crystal & space group & system & method & remark & result \\
\hline
amorphous Ga-Zn oxide (Ga:Zn = 1:1) & - & O atom (bonded to 3 Zn; 3.20 Å from the defect) at an O vacancy holding one H (charge +1; as H on metal; the missing O was bonded to 1 Ga and 2 Zn; nearest metals Ga at 1.7 Å, Zn at 2.0 Å, Zn at 2.2 Å, Zn at 2.9 Å and Zn at 3.8 Å) & HSE06 on r2SCAN geometries & such values missed their lab check; a learned potential made the glass & NQCC C_Q for ¹⁷O 5.50 MHz \\
amorphous In-Ga-Zn-O (In:Ga:Zn = 5:1:3) & - & O atom (bonded to 3 In and 1 Zn; to 4 In and 1 Zn without the defect; 3.55 Å from the defect) at interstitial H (charge +1; as a hydroxyl; nearest metals In at 2.6 Å, In at 2.6 Å, In at 2.7 Å, In at 2.7 Å and In at 2.8 Å) & r2SCAN meta-GGA & not checked against measurements; a learned potential made the glass; without the cell's charged background, about 0.2 eV higher per unit of positive charge; with the core hole its sign may differ & initial-state O 1s binding energy relative to the average for oxygen in the defect-free film -0.17 eV; initial-state chemical shift of the O 1s XPS binding energy from the same atom's defect-free value 0.03 eV \\
2D SnGeTe$_2$ (SnS prototype), top Ge+Te, bottom Sn+Te & - & optimized from a polar starting geometry & DFT-LDA & not checked against measurements & absolute VBM position (referenced to the vacuum above) -4.397 eV; E$_C$ − E$_{vac}$,top -3.766 eV \\
HfO$_2$ (polar orthorhombic Pca2₁) doped with Lu on 6.25% of the cation sublattice and charge-balanced by vacancies on 1.56% of O sites & - & (111) film, +2% biaxial strain, Hf$_{30}$Lu$_2$O$_{63}$ SQS cell, homogeneous polarization switching via the tetragonal phase & HSE06 on r2SCAN+rVV10 geometries & - & calculated band-gap energy (at the transition state) 5.40 eV \\
monoclinic HfO2 & P21/c & Sc on Hf's site next to Si on Hf's site, charge 0, spin 1/2, about C1 symmetry, nucleus: Si with 5 O at 1.67 to 1.84 Å, part of the defect, 1.73 Å from the atom with the most spin & r2SCAN on HSE06 geometries & a lower, rearranged state exists; the isotropic part lacks core polarization & isotropic part of the ²⁹Si hyperfine tensor 21.3 MHz; axial spin-dipolar term b of the ²⁹Si A-tensor (A∥ = a$_{iso}$ + 2b) -0.37 MHz \\
indium gallium zinc oxide & P2/m & complex of a magnesium atom occupying a zinc lattice site and a tungsten atom occupying an indium lattice site, Ga and Zn ordered in rows, charge +1, spin 1, on the In site with 6 O at a mean 2.19 Å, about C1 symmetry, nucleus: In with 6 O at 2.14 to 2.23 Å, 3.34 Å from the atom with the most spin & PBEsol on HSE06 geometries & sensitive to the k-mesh; the isotropic part lacks core polarization & isotropic part of the ¹¹⁵In hyperfine interaction 397 MHz; axial hyperfine parameter b for indium-115 (with A∥ = a + 2b) 2.77 MHz \\
reaction CoCp(CO)2* → CoCp(CO)* + CO* on Co/Si-terminated CoSi(100) precovered with 20.5 Co per nm² & - & lateral cell area: 1.56 nm² & harmonic transition-state theory on r2SCAN+rVV10//rev-vdW-DF2 & the same calculation in rev-vdW-DF2 missed its lab check on clean surfaces' barriers; the energy of spin polarization is rev-vdW-DF2's; no saddle was found on the path; the slab's lower magnetic state isn't used; may be too fast, as any rise to the separated fragments isn't counted & log10 of the reaction probability per gas-surface collision at 300 °C 0.0 \\
(001) silicon with a Si$_4$O$_5$N$_2$ overlayer & - & Si dangling bond (backed by three Si, a centre of the Pb family) with added SH near the interface, 0.9 Å deep in Si, measured from interface 1 & r2SCAN meta-GGA & one site in one model; the site was built around H, so may be tight; a lower structure may be missing; not checked against measurements & passivation reaction energy (negative if exothermic) exchanging atoms with orthorhombic S8 and H2 molecules (Fermi level at mid-gap of Si) 0.22 eV; reaction energy ΔE of defect + H$_2$S → passivated defect + 1/2 H$_2$ (Fermi level at Si midgap, negative when exothermic) 0.50 eV \\
molybdenum mononitride & Pnma & zinc atom occupying a molybdenum lattice site & r2SCAN meta-GGA & not checked against measurements; the perfect host can distort, which makes this less sure & Zn impurity formation energy, referenced to bulk Zn and bulk Mo 1.53 eV \\
reaction Ni(EtCp)* + H* → Ni* + EtCpH* on Al-terminated Ni2Al3(10-11) & - & EtCpH: 1-ethylcyclopentadiene & harmonic transition-state theory on rev-vdW-DF2 & this method missed its lab check on barriers; the surface itself rearranges; the saddle is only one stage's, and another may be higher; a lower minimum than the products' lies just after the saddle; DFT didn't follow the whole path & log10(k$_{rev}$/s⁻¹) at 300 °C, per site at unit coverages -1.5 \\
β-gallia & - & complex of a beryllium atom occupying a gallium lattice site and an oxygen vacancy, Ga site with 6 O neighbours at a mean 2.00 Å and O site with 3 Ga neighbours at a mean 1.87 Å, magnetic moment 1 μ_B at q = 0 and 0 μ_B at q = -1, metastable configuration at q = 0 & DD-r2SCAN & one charge is never the lowest (negative U); such barriers missed their lab check, and real ones can be far lower & ΔE$_b$ for electron capture, q = 0 (classical, from potential energy curves along the configuration coordinate) 0.13 eV; Marcus barrier for electron capture in charge state 0 0.15 eV \\
IrAl & Pm-3m & Si randomly substituted for Al, concentration 6% on the aluminum sublattice, 2.8 per 100 sites overall & r2SCAN on PBEsol geometries & - & DOS at E$_F$ 0.32 states/(eV atom) \\
nitrogen on the oxygen site with added hydrogen near the interface of a-Al$_2$O$_3$ on a-InGaZnO$_4$ & - & within non-crystalline InGaZnO$_4$, 0.2 Å from interface no. 1 & HISS & one site in one model; the passivant doesn't stay bonded at the defect; not checked against measurements & energy required to remove the H atom to a free neutral atom at fixed defect charge +1 3.73 eV \\
monoclinic ZrO2 & P21/c & Ga on Zr's site, charge +2, spin 3/2, about C1 symmetry, nucleus: Zr with 7 O at 2.02 to 2.29 Å, 2.29 Å from the atom with the most spin & r2SCAN on HSE06 geometries & a lower, rearranged state exists & quadrupole interaction constant eQV_zz/h for zirconium-91 -44.4 MHz; Voronoi atomic spin population ρ -0.024 electrons \\
diamond(001)-2×1 with the rest of the surface covered by H & - & reaction H(g) + SiH2Cl* → SiH2* + HCl(g) (abstraction by a radical) at a surface C atom, neighbouring C site occupied by H, cell area 1.01 nm² & HSE06-D3(BJ)//r2SCAN+rVV10 & r2SCAN+rVV10 missed its lab check on barriers & activation barrier from the adsorbed state 0.66 eV; saddle-point energy relative to the separated reactants 0.63 eV; reverse barrier from the adsorbed products 0.49 eV; ΔE‡_overall, largest rise from any state to a subsequent one, desorption step included 0.66 eV \\
wurtzite aluminium nitride & P6$_3$mc & complex of a germanium atom occupying an aluminum lattice site and a titanium atom occupying an aluminum lattice site, q = -2 & r2SCAN meta-GGA & such values missed their lab check, which had only other elements & initial-state Al 2p core-level binding-energy shift relative to the perfect crystal, averaged over 2 atoms 2.7 Å from the defect center -0.98 eV; initial-state Al 2p core-level binding-energy shift relative to the perfect crystal, averaged over 2 atoms 2.9 Å from the defect center -1.09 eV; initial-state Al 2p core-level binding-energy shift relative to the perfect crystal, averaged over 2 atoms 3.4 Å from the defect center -0.66 eV; Al 2p binding energy shift relative to defect-free bulk in the initial-state approximation (single atom 3.7 Å from the defect centre) -1.06 eV \\
Rh(acac)3* -> Rh(CH$_3$C(O)CHC(CH$_2$)O)(acac)2* + H* on Rh(211), NH precoverage 5.6 per nm² & - & 1.78 nm² cell, acac: acetylacetonate & rev-vdW-DF2 & - & stretched C-H bond length in the TS geometry (bond breaking) 1.45 Å; magnitude of the imaginary vibrational wavenumber at the saddle point, slab kept rigid 844 cm^-1; net charge on the adsorbate at the saddle point (Bader partitioning) -0.25 e; zero-point energy correction to the forward activation energy -0.15 eV \\
pristine GaN(10-10) & - & O atom (bonded to H and C; donating an H bond to N) of intact adsorbed acetylacetone (enol), adsorbed at an areal density of 1.01/nm² & r2SCAN ΔSCF on r2SCAN+rVV10 geometries & its lab check passed, but had no case like this; at best metastable, as a reacted form is lower & O 1s binding energy (referenced to the vacuum level of the adsorbate-free surface, calibrated to one measured line) 536.55 eV \\
one In adatom on freestanding perfect 1H-MoS$_2$ monolayer with the in-plane lattice expanded by 6% biaxially & - & - & r2SCAN+rVV10 & not checked against measurements & barrier to cross the sheet from its landing position 3.56 eV \\
clean Ta-terminated θ-TaN(0001) & - & ordered monolayer of the thiol C12H26S (R-SH → RS* + ½ H2, R = dodecyl), surface density 5.38 molecules per nm², 2 in each cell & rev-vdW-DF2 & this kind of calculation missed its lab check; such changes were mostly too negative & work function shift ΔΦ on coating -2.55 eV \\
NH$_3$ on the Ir(111) surface at a hexafluoroacetylacetonate precoverage of 1.9 nm⁻² & - & 1.61 nm² cell, hfac: hexafluoroacetylacetonate & rev-vdW-DF2 & this method missed its lab check on clean surfaces; the clean surface's cell may differ in width & weakening of adsorption relative to the clean surface (positive if weaker) -0.19 eV \\
gaseous Cu(nacnac)(SMe2) & - & name: (dimethyl sulfide)(N,N'-dimethyl-2,4-pentanediiminato)copper & ωB97M-V without VV10//ωB97X-D3(BJ) & - & dipole moment 3.48 D \\
rutile titania & P4$_2$/mnm & copper atom occupying a titanium lattice site, overall spin moment 1 μB when the defect charge is -2, 0 μB when it is -3 & r2SCAN meta-GGA & depends on the cell's size; the host also self-traps holes; such energies were too low in their lab check & vertical emission energy for radiative hole capture at charge state -3 1.12 eV \\
amorphous In-Ga-Zn oxide (In:Ga:Zn = 1:2:1) & - & O atom (bonded to 3 Ga at 1.81 to 2.01 Å), defect-free, quenched sample 5 & HSE06 on r2SCAN geometries & such values missed their lab check; a learned potential made the glass & NQCC C_Q for ¹⁷O 5.47 MHz \\
quartz (silicon dioxide) & P3$_2$21 & complex of a sulfur atom occupying an oxygen lattice site and a silicon vacancy, charge +1, spin 1/2, about C1 symmetry, nucleus: S with 2 O at 1.57 to 1.59 Å, part of the defect and with the most spin & r2SCAN on HSE06 geometries & this charge is never the stable one; the sign means little, as η is near 1 & ³³S quadrupolar coupling constant C$_Q$ 36.9 MHz \\
reaction cyclo[CH(SiI$_3$)CHCHCHCH]* → cyclo[CH(SiI$_2$)CHCHCHCH]* + I* on Si-terminated ZrSi$_2$(021) (axes c < a < b) & - & - & harmonic transition-state theory on optB88-vdW//rev-vdW-DF2 & the same calculation in rev-vdW-DF2 missed its lab check on barriers & log₁₀ of the forward rate constant k$_f$ (s⁻¹) at 200 °C 6.5; log₁₀ of the forward rate constant k$_f$ (s⁻¹) at 300 °C 7.6; log₁₀ of the forward rate constant k$_f$ (s⁻¹) at 400 °C 8.4; log10(k$_{rev}$/s⁻¹) at 300 °C, per site at unit coverages -1.2; log10 of the reaction probability per gas-surface collision at 300 °C 0.0 \\
SiH$_4$ on Si-terminated tetragonal WSi$_2$(112) with 4.8 CH$_3$ nm⁻² preadsorbed & - & lateral cell area: 1.24 nm² & RPBE//rev-vdW-DF2 & the same calculation in rev-vdW-DF2 missed its lab check on clean surfaces & adsorption energy E$_{ads}$ (negative = bound) 0.16 eV; weakening of adsorption relative to the clean surface (positive if weaker) 0.05 eV \\
amorphous oxide of Ga and Zn in the atomic ratio 2:1 & - & Ga atom (bonded to 4 O; 2.91 Å from the defect) at interstitial H (charge -1; as H on metal; nearest metals Zn at 1.6 Å, Ga at 1.8 Å, Ga at 2.9 Å, Zn at 3.1 Å and Zn at 3.2 Å) & r2SCAN meta-GGA & such values missed their lab check; a learned potential made the glass; usually not the lowest form at this charge & gallium-71 quadrupolar coupling C_Q -20.8 MHz; electric field gradient asymmetry parameter 0.88 \\
dissociation of Al(CH$_3$)$_2$Cl* into Al(CH$_3$)Cl* and CH$_3$* on the Al-terminated RuAl(100) slab precovered by CH$_3$ at 6.5 per nm² & - & lateral cell area: 1.07 nm² & harmonic transition-state theory on RPBE//rev-vdW-DF2 & an adsorbed state may be short-lived; the saddle has no imaginary mode on a rigid slab; the layer rearranges into a higher form than its reference, and a lower one may exist; may be too fast, as any rise to the separated fragments isn't counted; the reactant is unbound in this method, so this means little & log₁₀ of the forward rate constant k$_f$ (s⁻¹) at 200 °C -19.3; log₁₀ of the forward rate constant k$_f$ (s⁻¹) at 300 °C -14.1; log₁₀ of the forward rate constant k$_f$ (s⁻¹) at 400 °C -10.5 \\
zinc-blende GaP & F-43m & N on P's site next to Si on Ga's site, charge -1, Cs symmetry, local vibrational mode: the 5th highest of 8, mostly of atoms other than the defect's Si and N, in a phonon gap & r2SCAN meta-GGA & its lab check passed, but had no case like this & harmonic vibrational frequency 317 cm^-1; harmonic LVM frequency ω with ³⁰Si instead of ²⁸Si as the defect Si atom 316 cm^-1 \\
N_O in amorphous In-Ga oxide (In:Ga = 1:5) & - & averaged across sites & HSE06 (relaxed in HSE06) & a learned potential made the glass; not checked against measurements, and a related check on crystals missed & effective U parameter (correlation energy) 0.14 eV \\
Mg2Pd & Fd-3m & r2SCAN structure & r2SCAN + SOC + Boltzmann transport with a constant mean free path & not checked against measurements & Δρ$_⊥$/ρ$_0$ (orbital, averaged over three axes, Bλ = 100 T·nm) 11 %; Δρ$_⊥$/ρ$_0$ (orbital, averaged over three axes, Bλ = 1000 T·nm) 180 %; orbital contribution to the longitudinal magnetoresistance at Bλ = 100 T nm, averaged over x, y and z 5.4 %; orbital contribution to the longitudinal magnetoresistance at Bλ = 1000 T nm, averaged over x, y and z 50 % \\